LaSc3Al4 (P4/mmm); DFT-r2SCAN; highest Γ-point phonon frequency without LO–TO splitting 286 cm^-1; min. optical phonon freq. 83 cm^-1; ν(La) for oscillation in unison with its own images 85 cm^-1